- O5Sc2Sr3Te in P4/mmm, tetragonal: hybrid DFT (HSE06) incompressibility 88 GPa
- CoFeTa4V2 in P4/mmm, tetragonal: SevenNet-0 (machine-learned potential) incompressibility 240 GPa
- C2CuGeMo4 in P-6m2, hexagonal, at the lattice parameters of Mo4AuGeC2: MACE-MPA-0 (machine-learned potential) incompressibility 153 GPa
- AlO2PSe2 in P1, triclinic: MACE-MPA-0 (machine-learned potential) incompressibility 22 GPa
- LaAgO3 in Ama2: DFT-PBEsol incompressibility 111 GPa
- Al2Ga3N6Y in C222, orthorhombic: DFT (r2SCAN) incompressibility 179 GPa
- BiNa3Sb2Sr3 in P-62m, hexagonal: DFT (r2SCAN) incompressibility 31 GPa
- CdCu2HfSe4 in Aem2, orthorhombic: SevenNet-0 (machine-learned potential) incompressibility 44 GPa
- CuFe3 in Pm-3m, cubic: BEEF-vdW (remark: doubtful) incompressibility 146 GPa
- FePd2Zr in I4/mmm, tetragonal: DFT-PBEsol incompressibility 177 GPa
- CrMnW2 in Fm-3m, cubic, at the lattice parameters of V2CrMn: DFT (r2SCAN) incompressibility 491 GPa
- W3Ir2Ni in P4/mmm: HSE03 incompressibility 335 GPa
- Fe5Nb4Zr in P4/mmm, tetragonal, at 6 GPa: DFT-PBEsol incompressibility 231 GPa
- Ir3Ni5 in Cmmm, orthorhombic: MACE-MPA-0 (machine-learned potential) incompressibility 265 GPa
- Li2NiIn in F-43m, on the lattice of Li2PtIn: DFT-PBEsol incompressibility 44 GPa
- Ir7Hg in Fm-3m, on the lattice of Ir7In: PET-OMAD-S (machine-learned potential) incompressibility 302 GPa
- AuCsHgSe2 in Cmme, orthorhombic, at the lattice parameters of CsAuHgS2: DFT (r2SCAN) incompressibility 30 GPa
- InGa7Se5S3 in P3m1: PET-MAD-S 1.6+D3(BJ) (machine-learned potential) incompressibility 35 GPa
- Na9NTe3 in Pm-3m: PBEsol+D3(BJ) incompressibility 27 GPa
- Lu3Si7 in Cmmm, orthorhombic: DFT-PBEsol incompressibility 95 GPa
- Pt4Ti3 in I4/mmm, tetragonal: PET-OMat-S (machine-learned potential) incompressibility 173 GPa
- Al2BaO6Ti in R-3, rhombohedral: MACE-MPA-0+D3(BJ) (machine-learned potential) incompressibility 111 GPa
- Ba3Mo2O9 in R-3m, rhombohedral: hybrid DFT (HSE06) incompressibility 96 GPa
- MnPd6V in P4/mmm, tetragonal, at 10 GPa: SevenNet-l3i5 (machine-learned potential) incompressibility 203 GPa